Calculated properties

Compound & Space group & Method & Remark & Result \\
\hline
C1 I5 Sc4 & C2/m, no. 12 & r2SCAN, from the optical spectrum & - & conduction-electron plasma energy 1.55 eV \\
CsPd2As2 & C2/m & r²SCAN & - & 300 K resistivity of 8-nm-wide square nanowires calculated with the r²SCAN functional 37.7 μΩ-cm \\
Na3VF6 & C2/m & r2SCAN+U & the magnetic order is undecided & highest magnetic moment on any atom 1.53 μ_B; saturation magnetic polarisation J$_s$ 0.18 T; magnetic energy difference ΔE = E$_{other}$ − E$_{FM}$ (lowest-energy other order) 0.0 meV per magnetic atom \\
K1 Pd2 Sb2 & I4/mmm, no. 139 & r2SCAN, for the best-conducting or the mean polarisation & above a zero of ε1 at 3.00 eV that is too damped to count & lowest plasmon energy (best-conducting or mean polarization) 13.11 eV \\
Cs3Ag2Pb2Cl9 & Cmce & r2SCAN, averaged at 300 K & - & ⟨m$_h$*⟩ 0.56 mₑ \\
C2 Cs1 O2 & C2/m, no. 12 & r2SCAN+rVV10 & - & static dielectric constant ε$_0$ 5.7 \\
C1 Co1 Re1 & P6$_3$mc, no. 186 & r²SCAN & - & magnetic moment 0.61 μB/atom \\
Bi1 Br1 Se3 Sn2 & Cm, no. 8 & derived from perturbation theory for the dielectric response (r2SCAN) & - & highest principal index of refraction 4.04; average transverse effective charge of bismuth 5.66 e \\